Calculated properties

We ran r2SCAN meta-GGA on Ga_Al (site 2 of 2) in orthorhombic Al3V12Ge (Pmmm, #47) (1/6 substitution) and found that its substitution energy E_sub is -0.22 eV.
When Ga substituting for Si in YRh4Si2 (P42/mnm) (1 in 8) is calculated with HSE06 hybrid DFT (remark: doubtful: it includes the strain energy of another functional's geometry), the substitution energy E_sub is 1.00 eV.
When Pt_B in chalcopyrite CuBS2 (1/8 substitution) is calculated with HSE06 hybrid DFT (remark: doubtful: it includes the strain energy of another functional's geometry), the substitution energy E_sub is 2.21 eV.
We ran r2SCAN meta-GGA on Ga_Co (9-fold site) in trigonal AlCoHf (P31m, #157) (1/9 substitution) and found that its substitution energy E_sub is -0.36 eV.
When Ge substituting for Mn (4-fold site) in CuMn5S8 (I-4m2) (1 in 10) is calculated with r2SCAN meta-GGA (remark: doubtful), the substitution energy E_sub is 1.51 eV.
When Al_Ga (12-fold site) in tetragonal Ga5PtCa (P4/mmm, #123) (1/20 substitution) is calculated with PET-OMAD-S (machine-learned potential), the substitution energy E_sub is 0.16 eV.
When P_As (next to 2 Al and 2 B) in tetragonal AlBAs2 (P-4m2, #115) (1/16 substitution) is calculated with vdW-DF-cx (remark: doubtful: it includes the strain energy of another functional's geometry), the substitution energy E_sub is -0.39 eV.
When La_Y in cubic Zn2ZrY (Fm-3m, #225) (1/8 substitution) is calculated with r2SCAN meta-GGA, the substitution energy E_sub is 0.68 eV.
We ran HSE06 hybrid DFT on In_Ir in trigonal Al3CuIr2Hf3 (P31m, #157) (1/6 substitution) (remark: doubtful: it includes the strain energy of another functional's geometry) and found that its substitution energy E_sub is 3.16 eV.
When Ga_Zn in monoclinic ZnLaC (C2/m, #12) (1/8 substitution) is calculated with HSE06 hybrid DFT (remark: doubtful: it includes the strain energy of another functional's geometry), the substitution energy E_sub is -0.79 eV.
We ran DFT-LDA on Sn_Sb in cubic CuSbSe (P2_13, #198) (1/8 substitution) (remark: doubtful: it includes the strain energy of another functional's geometry) and found that its substitution energy E_sub is -0.52 eV.
We ran PET-OMat-S (machine-learned potential) on Bi substituting for Sn in SnAl4O7 (Pmn21) (1 in 4) and found that its substitution energy E_sub is 1.74 eV.